Relaxed structures from a DFT study of interstitial C near the interface of Al2O3 on 4H-SiC(0001)

They can include metastable forms and reference structures, such as a clean host or a free molecule. Learned potentials proposed many of the starting structures, and made any amorphous part.

A periodic cell (Al100C151H8O162Si150, charge -1, net moment 1 μB), relaxed in HSE06:
571
Lattice="10.6706 11.0892 0 -11.5242 11.0892 0 0.2194 0.2714 24.2736" pbc="T T T"
C 4.287 4.474 0.121
C -3.382 11.876 0.096
C -0.773 3.082 0.214
C -3.801 3.746 0.233
C -4.631 6.666 0.199
C 0.418 8.219 0.194
C 5.587 9.657 0.223
C 7.746 11.894 0.153
C -9.286 13.28 0.247
C -1.22 14.164 0.228
C -4.216 14.836 0.232
C 3.847 15.534 0.186
C 0.02 19.355 0.237
C 1.279 5.227 0.339
C -7.666 7.558 0.265
C 3.432 7.552 0.262
C -2.448 8.91 0.268
C -5.536 9.611 0.277
C 2.564 10.5 0.287
C -11.47 11.143 0.308
C -0.395 11.178 0.287
C -6.361 12.597 0.33
C 4.737 12.616 0.333
C 0.822 16.35 0.342
C -5.044 17.791 0.275
C -2.865 20.021 0.295
C -1.646 5.979 0.431
C 1.77 13.44 0.364
C -2.076 17.086 0.413
C -8.468 10.36 0.493
Si -6.374 6.213 0.749
Si 0.483 1.813 0.832
Si -2.49 2.527 0.803
Si 4.73 6.21 0.765
Si 1.697 7.015 0.836
Si -4.219 8.4 0.822
Si 6.889 8.431 0.846
Si -2.127 10.682 0.848
Si -5.06 11.35 0.822
Si 6.056 11.373 0.837
Si -2.943 13.594 0.789
Si -5.943 14.358 0.816
Si 1.275 18.137 0.839
Si 2.631 3.968 0.855
Si -3.379 5.456 0.894
Si 3.913 9.233 0.913
Si 0.854 9.901 0.889
Si 8.998 10.686 0.897
Si 0.016 12.926 0.881
Si 5.17 14.366 0.866
Si -3.804 16.552 0.907
Si -1.196 7.702 0.985
Si -10.182 9.911 0.99
Si -8.042 12.077 0.97
Si 3.049 12.178 0.988
Si 2.184 15.161 0.981
Si -0.844 15.839 1.044
Si -1.61 18.813 0.977
Si -0.391 4.736 1.054
Si -7.184 9.185 1.063
C -2.504 2.526 2.735
C -6.369 6.23 2.704
C 4.724 6.232 2.7
C 1.748 6.972 2.75
C -4.194 8.427 2.74
C -5.065 11.386 2.743
C 6.034 11.398 2.749
C -2.935 13.607 2.723
C -5.935 14.365 2.734
C 0.479 1.787 2.754
C 2.604 3.998 2.755
C -3.375 5.476 2.786
C -1.22 7.707 2.841
C 6.895 8.45 2.751
C 3.881 9.219 2.785
C 0.904 9.928 2.778
C -2.089 10.668 2.752
C 9.008 10.669 2.789
C -8.054 12.14 2.839
C 3.034 12.158 2.831
C 0.054 12.893 2.774
C 5.165 14.363 2.764
C 2.175 15.126 2.833
C -3.798 16.565 2.791
C 1.321 18.064 2.765
C -1.648 18.798 2.844
C -0.386 4.739 2.881
C -7.187 9.174 2.901
C -10.207 9.92 2.859
C -0.818 15.834 2.876
Si -1.23 1.305 3.397
Si 0.91 3.496 3.422
Si -2.107 4.238 3.428
Si -5.089 5.002 3.386
Si 3.032 5.735 3.365
Si 0.061 6.478 3.445
Si -2.937 7.202 3.413
Si -5.903 7.932 3.409
Si 5.172 7.952 3.364
Si 2.181 8.691 3.403
Si -0.808 9.442 3.412
Si -3.792 10.161 3.383
Si 7.306 10.171 3.402
Si -6.763 10.912 3.442
Si 4.335 10.921 3.42
Si 1.319 11.649 3.416
Si -9.77 11.65 3.431
Si -1.667 12.39 3.389
Si -4.648 13.121 3.358
Si 6.461 13.125 3.376
Si -7.627 13.87 3.404
Si 3.472 13.889 3.432
Si -2.538 15.323 3.425
Si -5.518 16.086 3.374
Si 2.612 16.857 3.41
Si -3.367 18.297 3.412
Si -1.24 20.529 3.45
Si -8.916 8.688 3.454
Si 0.472 14.605 3.45
Si -0.37 17.574 3.454
C -1.23 1.305 5.301
C 0.912 3.506 5.311
C -2.095 4.248 5.315
C -5.081 5 5.288
C 3.037 5.734 5.275
C 0.059 6.473 5.323
C -2.937 7.21 5.305
C -5.911 7.938 5.308
C 5.17 7.951 5.272
C -8.914 8.683 5.339
C 2.186 8.687 5.298
C -0.802 9.44 5.3
C -3.79 10.162 5.285
C 7.303 10.168 5.297
C -6.772 10.911 5.325
C 4.322 10.912 5.305
C -9.769 11.649 5.321
C 1.328 11.646 5.303
C -1.659 12.391 5.29
C -4.647 13.124 5.27
C 6.452 13.124 5.282
C -7.627 13.873 5.301
C 3.468 13.873 5.315
C 0.48 14.601 5.328
C -2.521 15.336 5.313
C -5.507 16.089 5.276
C 2.615 16.836 5.309
C -0.37 17.564 5.336
C -3.368 18.301 5.304
C -1.238 20.527 5.332
Si 0.478 1.787 5.934
Si 2.617 4.011 5.918
Si -0.376 4.741 5.927
Si -3.371 5.488 5.922
Si -6.348 6.228 5.936
Si 4.743 6.228 5.906
Si 1.766 6.96 5.926
Si -1.228 7.71 5.92
Si -4.215 8.441 5.929
Si 6.874 8.443 5.919
Si -7.197 9.179 5.935
Si 3.895 9.181 5.918
Si 0.907 9.917 5.923
Si -2.087 10.665 5.913
Si 9.007 10.67 5.93
Si -5.066 11.398 5.914
Si 6.029 11.4 5.919
Si -8.058 12.145 5.924
Si 3.037 12.142 5.922
Si 0.049 12.874 5.928
Si -2.95 13.614 5.917
Si 8.152 13.615 5.927
Si -5.918 14.364 5.905
Si 5.182 14.365 5.917
Si 2.188 15.107 5.934
Si -0.808 15.835 5.938
Si -3.8 16.577 5.917
Si -1.662 18.8 5.936
Si 0.476 21.011 5.942
Si 1.334 18.054 5.956
C 0.481 1.785 7.819
C 2.618 4.01 7.809
C -0.377 4.74 7.814
C -3.362 5.494 7.804
C 4.749 6.23 7.801
C 1.765 6.953 7.814
C -1.227 7.712 7.798
C -4.221 8.446 7.815
C 6.874 8.443 7.808
C -7.203 9.184 7.831
C 3.893 9.182 7.813
C 0.914 9.909 7.807
C -2.084 10.665 7.798
C 9.008 10.669 7.815
C -5.072 11.395 7.799
C 6.021 11.394 7.803
C -8.058 12.143 7.808
C 3.039 12.14 7.804
C 0.057 12.87 7.811
C -2.949 13.614 7.806
C 8.146 13.615 7.817
C -5.91 14.366 7.796
C 5.185 14.367 7.805
C 2.189 15.1 7.82
C -0.805 15.833 7.822
C -3.787 16.582 7.801
C 4.321 17.318 7.823
C 1.335 18.045 7.84
C -1.657 18.801 7.814
C 0.483 21.002 7.826
Si -0.813 3.01 8.431
Si 1.332 5.229 8.446
Si -1.655 5.992 8.434
Si 3.467 7.455 8.443
Si 0.48 8.181 8.439
Si -2.513 8.938 8.433
Si 8.58 8.94 8.444
Si 2.613 10.419 8.444
Si -0.369 11.136 8.426
Si -3.377 11.884 8.428
Si 7.716 11.887 8.443
Si -6.344 12.639 8.414
Si 4.752 12.637 8.419
Si -9.331 13.375 8.438
Si 1.768 13.372 8.438
Si -1.237 14.098 8.423
Si -4.208 14.873 8.446
Si -7.195 15.592 8.425
Si 3.901 15.592 8.439
Si -2.084 17.083 8.443
Si -5.065 17.806 8.447
Si -0.799 22.232 8.44
Si -4.636 6.718 8.454
Si -5.496 9.676 8.464
Si 5.6 9.669 8.456
Si -8.486 10.423 8.454
Si 6.887 14.874 8.454
Si 0.904 16.321 8.461
Si 3.041 18.549 8.463
Si 0.049 19.276 8.459
C -0.826 2.994 10.311
C -1.639 6.007 10.305
C -4.631 6.715 10.337
C 3.458 7.45 10.341
C 0.488 8.165 10.334
C -2.519 8.943 10.307
C 8.578 8.947 10.324
C 2.613 10.428 10.348
C -0.361 11.119 10.31
C -3.395 11.876 10.318
C 7.696 11.879 10.34
C 4.753 12.649 10.288
C -6.344 12.652 10.284
C -9.325 13.38 10.345
C 1.777 13.376 10.346
C -1.244 14.081 10.299
C -7.191 15.585 10.321
C 3.903 15.587 10.331
C -2.065 17.1 10.315
C -5.057 17.802 10.332
C -0.793 22.217 10.324
C 1.329 5.21 10.354
C -5.506 9.676 10.375
C 5.591 9.662 10.361
C -8.489 10.436 10.357
C -4.193 14.893 10.364
C 6.897 14.896 10.368
C 0.903 16.304 10.367
C 3.034 18.549 10.361
C 0.06 19.263 10.355
Si 0.478 1.774 10.898
Si 2.63 4.01 10.93
Si -0.41 4.731 10.933
Si 4.766 6.227 10.931
Si -1.237 7.727 10.948
Si 3.883 9.171 10.946
Si 0.914 9.88 10.944
Si -2.091 10.658 10.896
Si 9.005 10.666 10.915
Si -8.035 12.167 10.943
Si 3.067 12.159 10.944
Si 0.054 12.855 10.885
Si -2.955 13.593 10.875
Si 8.13 13.602 10.898
Si -5.895 14.364 10.905
Si 5.197 14.363 10.915
Si 2.201 15.099 10.937
Si -0.837 15.819 10.931
Si 4.34 17.318 10.941
Si -3.31 5.554 11.026
Si 1.757 6.922 10.955
Si -4.218 8.434 10.99
Si 6.879 8.428 10.998
Si -7.216 9.189 10.963
Si -5.108 11.411 10.967
Si 5.98 11.393 10.97
Si -3.738 16.642 11.028
Si 1.332 18.021 10.969
Si -1.663 18.82 10.967
Si 0.482 20.982 10.961
H 0.509 1.734 12.373
H 4.734 6.198 12.421
H 0.079 12.812 12.358
H 4.31 17.284 12.433
O -0.528 4.66 12.514
O -2.014 10.724 12.527
O -3.06 13.497 12.532
O -0.963 15.739 12.511
O 2.79 4.022 12.611
O 1.844 6.865 12.619
O -1.347 7.896 12.6
O -4.182 8.304 12.586
O 6.925 8.299 12.597
O -7.337 9.307 12.612
O 3.772 9.262 12.596
O 0.9 9.662 12.589
O 9.1 10.743 12.553
O 5.76 11.448 12.6
O -5.311 11.533 12.608
O 3.214 12.243 12.619
O -7.897 12.267 12.614
O 8.012 13.538 12.559
O -5.897 14.283 12.578
O 5.183 14.286 12.583
O 2.352 15.113 12.613
O 1.424 17.978 12.634
O -1.767 18.995 12.624
O 0.459 20.782 12.611
O -3.103 5.727 12.651
O -3.539 16.819 12.654
Al -2.986 7.437 13.541
Al 4.262 10.83 13.457
Al -6.831 10.893 13.499
Al -7.478 14.01 13.516
Al 3.584 13.994 13.539
Al -3.408 18.509 13.558
Al -1.734 4.094 13.659
Al 2.006 8.474 13.668
Al -0.909 9.407 13.685
Al -1.938 12.104 13.738
Al -4.598 13.355 13.674
Al 6.477 13.448 13.741
Al -2.155 15.147 13.65
Al 1.624 19.613 13.675
Al -1.363 20.531 13.705
Al 9.136 12.132 13.775
Al 2.558 5.417 13.915
Al 2.137 16.534 13.91
O -0.766 2.614 14.141
O -1.175 13.68 14.115
O -0.574 11.1 14.366
O 10.434 11.102 14.488
O -3.776 14.801 14.523
O -3.358 3.776 14.57
O -2.389 8.908 14.608
O -8.367 10.126 14.623
O 2.72 10.142 14.575
O -3.54 12.069 14.593
O 7.526 12.113 14.604
O -6.451 12.958 14.589
O 4.716 13.051 14.613
O -2.804 19.966 14.642
O 3.943 4.394 14.702
O 2.894 7.086 14.71
O 3.505 15.489 14.698
O 2.451 18.202 14.73
O 0.473 8.688 14.765
Al 1.13 11.09 14.836
O 1.64 12.799 14.823
O 0.092 19.949 14.825
O 1.269 4.545 14.943
Al -10.043 10.961 14.927
O 0.841 15.657 14.915
O -1.339 5.245 15.031
O -9.556 12.685 14.953
Al 0.302 13.901 15.023
O -1.767 16.289 15.03
Al 0.699 2.781 15.088
O -5.895 10.374 15.061
O 5.163 10.473 15.125
O -3.491 6.831 15.212
O -3.889 17.888 15.24
Al -3.166 5.151 15.697
Al -3.623 16.173 15.661
Al -4.432 11.155 15.768
Al 6.701 11.176 15.802
Al 0.14 5.513 15.933
Al -0.289 16.591 15.933
Al -7.223 9.595 16.031
Al 3.834 9.64 16.049
Al -2.958 8.377 16.206
Al 4.321 12.472 16.213
Al -3.356 19.449 16.244
Al -6.814 12.55 16.254
Al -7.066 15.544 16.387
Al 4.008 15.464 16.38
Al 2.888 7.196 16.464
Al 2.414 18.255 16.494
Al 0.384 8.618 16.601
O 0.6 10.676 16.559
O -0.523 13.435 16.588
O -5.267 15.476 16.622
O 0.555 17.993 16.591
O -0.158 2.433 16.66
O 1.031 6.877 16.666
O -10.501 10.611 16.745
O 5.775 15.467 16.726
Al 0.004 19.73 16.675
O -6.549 7.955 16.772
O 4.555 8.052 16.832
O 2.327 8.898 16.829
O -5.138 12.495 16.802
O -3.82 9.958 16.913
O 7.403 10.006 16.918
O 5.962 12.463 16.877
O -8.731 8.911 16.975
O -7.524 11.123 16.961
O 3.454 11.148 16.974
O -1.392 8.46 17.123
O 3.625 13.853 17.119
O -7.486 13.951 17.132
O 3.266 5.588 17.246
O 2.819 16.59 17.218
O -1.787 19.482 17.197
O -2.284 5.078 17.292
O -2.681 16.037 17.269
Al -0.18 12.006 17.541
O -0.084 15.748 17.543
Al 0.231 0.97 17.559
O 0.245 4.791 17.587
Al -4.602 14.028 17.583
Al -1.126 3.621 17.733
O -3.805 7.42 17.692
Al 6.387 14.038 17.662
Al -1.47 14.584 17.681
O -4.241 18.528 17.715
Al 1.918 10.468 17.8
Al -9.006 10.614 17.831
O -2.94 13.597 17.947
O 8.053 13.73 18.018
Al -5.474 7.656 18.142
Al 5.627 7.8 18.24
O -9.622 12.338 18.207
Al 1.745 5.399 18.335
O 1.413 12.187 18.334
Al 1.472 16.088 18.321
Al -3.054 17.371 18.317
Al -2.471 6.463 18.36
O -1.364 11.161 18.543
O 9.619 11.394 18.54
O 0.572 9.093 18.585
Al 2.886 13.126 18.562
Al -8.381 13.533 18.587
Al -4.086 10.209 18.715
Al 7.231 10.322 18.729
O 0.146 19.904 18.789
Al -1.215 9.097 18.944
O 5.622 9.492 18.935
O -5.61 9.263 19.007
Al -1.625 19.813 19.008
O -5.331 14.475 19.127
O 2.174 3.799 19.158
O -0.91 13.68 19.208
O 1.96 14.557 19.178
O -0.623 2.852 19.3
O 2.647 10.116 19.319
Al -2.423 12.449 19.317
O 5.725 14.506 19.344
O -1.302 7.243 19.404
O -4.112 11.796 19.433
Al 8.705 12.661 19.402
O -5.77 6.353 19.452
O -8.364 10.484 19.467
O 4.194 12.224 19.471
O -1.816 18.009 19.466
O 5.271 6.514 19.561
O -2.909 9.29 19.613
O 6.965 11.916 19.571
O 1.27 17.217 19.64
O 1.682 6.635 19.665
O 8.313 9.275 19.656
Al 4.299 10.366 19.741
O -3.736 16.477 19.657
O -2.992 5.508 19.767
Al 1.803 8.527 19.815
Al -4.631 5.054 19.944
O -7.44 12.792 19.931
Al -6.997 9.601 20.026
Al 1.078 18.989 19.957
Al 0.566 13.903 20.091
Al -5.401 16.061 20.088
Al 0.87 3.069 20.159
O -7.8 8.045 20.172
Al 5.512 13.071 20.43
O 3.518 8.436 20.526
Al -5.865 13.487 20.491
O 1.203 1.398 20.723
Al -8.711 11.678 20.818
Al -2.601 17.121 20.835
Al -1.719 6.323 20.927
Al 3.917 17.945 20.915
O -0.906 9.708 21.011
O 0.479 4.441 21.144
Al 4.433 7.132 21.069
O 1.043 12.457 21.057
O -6.523 15.028 21.126
O -1.203 20.765 21.072
O -2.014 12.22 21.183
O 9.143 12.285 21.232
O 0.273 15.228 21.218
Al 1.406 5.995 21.439
Al -2.651 9.2 21.421
O 1.405 9.048 21.533
Al 8.608 9.204 21.499
O 4.541 10.477 21.511
Al -0.457 11.39 21.505
Al 10.676 11.423 21.489
Al 1.153 16.844 21.473
O -6.757 10.326 21.628
O 3.971 13.656 21.593
O 2.998 16.59 21.647
O 0.402 18.545 21.553
O 3.275 5.938 21.697
O -0.179 6.953 21.744
O -2.917 7.416 21.681
O -9.448 10.037 21.744
O -3.14 18.5 21.74
O -4.719 5.106 21.777
O -5.511 7.809 21.777
O -4.464 13.434 21.774
O 6.742 13.426 21.813
O 5.81 7.991 21.858
O -4.782 16.452 21.886
O -3.99 10.279 21.988
O 7.302 10.373 21.98
O -2.259 15.722 21.951
O -1.948 4.76 22.062
Al 3.024 9.457 22.08
Al 2.53 12.579 22.12
O 2.675 3.305 22.25
Al -3.427 11.988 22.321
Al 3.968 4.477 22.448
Al 7.819 12.048 22.411
Al -3.487 3.953 22.545
Al -4.296 6.768 22.529
Al -0.061 8.616 22.508
Al 5.765 9.676 22.535
O -8.304 12.236 22.501
Al -5.521 9.466 22.621
Al -3.919 15.043 22.555
Al 3.575 15.152 22.626
Al -4.578 18.015 22.648
Al -0.174 20.093 22.553
Al -0.332 4.321 22.749
Al -0.691 15.231 22.73
Al -8.145 10.161 22.915
C -8.99 13.323 23.036
O 3.64 8.226 23.142
O -1.805 9.151 23.137
O 2.705 11.027 23.061
O -0.072 11.409 23.147
O 1.113 5.372 23.222
O -7.493 8.405 23.189
O 2.169 13.953 23.183
O 0.671 16.42 23.206
O -2.194 20.234 23.19
O -0.559 22.271 23.17
H -6.234 12.831 23.513
H 4.941 12.873 23.513
H -1.381 6.326 23.619
H -1.803 17.415 23.597
